Simulation summary

1. ordered Hf0.5Zr2.5Al (space group Pbam): DFT (r2SCAN) Hf 5d partial density of states at the Fermi level per eV per Hf atom 0.71, Zr 4d partial density of states at the Fermi level per eV per Zr atom 0.78, Al 3p partial density of states at the Fermi level per eV per Al atom 0.20
2. Sn2Ir2Ba (space group I4/mmm): DFT (r2SCAN) Ba 5d partial density of states at the Fermi level per eV per Ba atom 0.65, Ir 5d partial density of states at the Fermi level per eV per Ir atom 1.08, Sn 5s partial density of states at the Fermi level per eV per Sn atom 0.064, Sn 5p partial density of states at the Fermi level per eV per Sn atom 0.45
3. Al5PtY (space group P4/mmm): DFT (r2SCAN) Y 4d partial density of states at the Fermi level per eV per Y atom 0.44, Pt 5d partial density of states at the Fermi level per eV per Pt atom 0.15, Al 3p partial density of states at the Fermi level per eV per Al atom 0.23
4. Mg9YCa2 (space group R-3m): DFT (r2SCAN) Ca 3d partial density of states at the Fermi level per eV per Ca atom 0.76, Y 4d partial density of states at the Fermi level per eV per Y atom 1.56
5. Ga2Rh4CrY (space group P4/mmm): DFT (r2SCAN) Y 4d partial density of states at the Fermi level per eV per Y atom 0.13, Cr 3d partial density of states at the Fermi level per eV per Cr atom 0.52, Rh 4d partial density of states at the Fermi level per eV per Rh atom 0.33, Ga 4s partial density of states at the Fermi level per eV per Ga atom 0.004, Ga 4p partial density of states at the Fermi level per eV per Ga atom 0.098
6. Al2Ac2Ge (space group Cmcm): DFT (r2SCAN) Ac 6d partial density of states at the Fermi level per eV per Ac atom 0.65, Ac 5f partial density of states at the Fermi level per eV per Ac atom 0.069, Al 3p partial density of states at the Fermi level per eV per Al atom 0.28, Ge 4s partial density of states at the Fermi level per eV per Ge atom 0.007, Ge 4p partial density of states at the Fermi level per eV per Ge atom 0.11
7. Ni2TmP2 (space group I4/mmm): DFT (r2SCAN) Tm 5d partial density of states at the Fermi level per eV per Tm atom 0.26, Ni 3d partial density of states at the Fermi level per eV per Ni atom 0.33, P 3p partial density of states at the Fermi level per eV per P atom 0.17
8. AuSc2Ge2 (space group P4/mbm): DFT (r2SCAN) Sc 3d partial density of states at the Fermi level per eV per Sc atom 0.77, Au 5d partial density of states at the Fermi level per eV per Au atom 0.12, Ge 4s partial density of states at the Fermi level per eV per Ge atom 0.016, Ge 4p partial density of states at the Fermi level per eV per Ge atom 0.18
9. NpNiLiS3 (space group P21/m): DFT (r2SCAN) Ni 3d partial density of states at the Fermi level per eV per Ni atom 0.62, Np 6d partial density of states at the Fermi level per eV per Np atom 0.062, Np 5f partial density of states at the Fermi level per eV per Np atom 0.95, S 3p partial density of states at the Fermi level per eV per S atom 0.17
10. Sr2AuIn2 (space group Amm2): DFT (r2SCAN) Sr 4d partial density of states at the Fermi level per eV per Sr atom 0.37, Au 5d partial density of states at the Fermi level per eV per Au atom 0.061, In 5s partial density of states at the Fermi level per eV per In atom 0.030, In 5p partial density of states at the Fermi level per eV per In atom 0.62
11. GaZrMg2 (space group P4/mmm): DFT (r2SCAN) Zr 4d partial density of states at the Fermi level per eV per Zr atom 1.21, Ga 4s partial density of states at the Fermi level per eV per Ga atom 0.003, Ga 4p partial density of states at the Fermi level per eV per Ga atom 0.19
12. PtMg11Y (space group C2/m): DFT (r2SCAN) Y 4d partial density of states at the Fermi level per eV per Y atom 1.84, Pt 5d partial density of states at the Fermi level per eV per Pt atom 0.20
13. Al2Fe7Y3 (space group R-3m): DFT (r2SCAN) Y 4d partial density of states at the Fermi level per eV per Y atom 0.37, Fe 3d partial density of states at the Fermi level per eV per Fe atom 0.66, Al 3p partial density of states at the Fermi level per eV per Al atom 0.35
14. Co2GaAl (space group P4/mmm): DFT (r2SCAN) Co 3d partial density of states at the Fermi level per eV per Co atom 0.42, Ga 4s partial density of states at the Fermi level per eV per Ga atom 0.009, Ga 4p partial density of states at the Fermi level per eV per Ga atom 0.10, Al 3p partial density of states at the Fermi level per eV per Al atom 0.10
15. Al3Ni2Ca2 (space group C2/m): DFT (r2SCAN) Ca 3d partial density of states at the Fermi level per eV per Ca atom 0.31, Ni 3d partial density of states at the Fermi level per eV per Ni atom 0.32, Al 3p partial density of states at the Fermi level per eV per Al atom 0.34
16. YCBr (space group C2/m): r2SCAN+rVV10 Y 4d partial density of states at the Fermi level per eV per Y atom 0.45, C 2p partial density of states at the Fermi level per eV per C atom 0.22, Br 4p partial density of states at the Fermi level per eV per Br atom 0.041
17. Y2CuAuAl6 (space group P4mm): DFT (r2SCAN) Y 4d partial density of states at the Fermi level per eV per Y atom 0.46, Cu 3d partial density of states at the Fermi level per eV per Cu atom 0.052, Au 5d partial density of states at the Fermi level per eV per Au atom 0.050, Al 3p partial density of states at the Fermi level per eV per Al atom 0.18
18. ordered MgIn4.5Ga0.5 (space group P4/mmm): DFT (r2SCAN) In 5s partial density of states at the Fermi level per eV per In atom 0.13, In 5p partial density of states at the Fermi level per eV per In atom 0.29, Ga 4s partial density of states at the Fermi level per eV per Ga atom 0.15, Ga 4p partial density of states at the Fermi level per eV per Ga atom 0.31
19. Rh2RuCr (space group I4/mmm): DFT (r2SCAN) Cr 3d partial density of states at the Fermi level per eV per Cr atom 0.59, Ru 4d partial density of states at the Fermi level per eV per Ru atom 0.81, Rh 4d partial density of states at the Fermi level per eV per Rh atom 0.49
20. ZnHf6Se2 (space group P-62m): DFT (r2SCAN) Hf 5d partial density of states at the Fermi level per eV per Hf atom 0.49, Zn 3d partial density of states at the Fermi level per eV per Zn atom 0.021, Se 4p partial density of states at the Fermi level per eV per Se atom 0.065
21. Au2Cu3Sc4 (space group C2/m): DFT (r2SCAN) Sc 3d partial density of states at the Fermi level per eV per Sc atom 0.80, Cu 3d partial density of states at the Fermi level per eV per Cu atom 0.090, Au 5d partial density of states at the Fermi level per eV per Au atom 0.073
22. Y8Si11 (space group Imm2): DFT (r2SCAN) Y 4d partial density of states at the Fermi level per eV per Y atom 0.58, Si 3p partial density of states at the Fermi level per eV per Si atom 0.17
23. AuPd4Sr2As3 (space group P-4m2): DFT (r2SCAN) Sr 4d partial density of states at the Fermi level per eV per Sr atom 0.31, Pd 4d partial density of states at the Fermi level per eV per Pd atom 0.37, Au 5d partial density of states at the Fermi level per eV per Au atom 0.10, As 4s partial density of states at the Fermi level per eV per As atom 0.042, As 4p partial density of states at the Fermi level per eV per As atom 0.54
24. HfPd5P (space group P4/mmm): DFT (r2SCAN) Hf 5d partial density of states at the Fermi level per eV per Hf atom 0.43, Pd 4d partial density of states at the Fermi level per eV per Pd atom 0.24, P 3p partial density of states at the Fermi level per eV per P atom 0.54